DFT results

HSE06 predicts that the Au_Si-N_Si complex in diamond cubic Si (Fd-3m, #227) (charge 0, spin 1, about C3v symmetry, nucleus: Si with 4 Si at 2.35 to 2.36 Å, 5.92 Å from the atom with the most spin, mean of 6 alike) (remark: the ground state is unsure; the isotropic part lacks core polarization) has a ²⁹Si principal hyperfine coupling constant (smallest in magnitude) of -9.14 MHz, a ²⁹Si A-tensor principal component of second-largest magnitude of -9.47 MHz and a ²⁹Si HF tensor principal value Aii (largest in magnitude) of -15.9 MHz.
HSE06 predicts that the C_Si-C_Si complex in β-Si3N4 (charge -1, spin 1/2, about C1 symmetry, nucleus: Si with 4 N at 1.72 to 1.76 Å, 2.77 Å from the atom with the most spin) (remark: this charge is never the stable one; the isotropic part lacks core polarization) has a ²⁹Si principal hyperfine coupling constant (smallest in magnitude) of -50.3 MHz, a ²⁹Si A-tensor principal component of second-largest magnitude of -50.7 MHz and a ²⁹Si HF tensor principal value Aii (largest in magnitude) of -60.4 MHz.
HSE06 predicts that the Ti_Si-v_C complex in 4H-SiC (4H polytype, charge +1, spin 1/2, on the hexagonal site of C and the quasi-cubic site of Si, about Cs symmetry, nucleus: Si with 4 C at 1.89 to 1.91 Å, 3.37 Å from the atom with the most spin) (remark: the isotropic part lacks core polarization) has a ²⁹Si principal hyperfine coupling constant (smallest in magnitude) of -13.0 MHz, a ²⁹Si A-tensor principal component of second-largest magnitude of -13.0 MHz and a ²⁹Si HF tensor principal value Aii (largest in magnitude) of -15.3 MHz.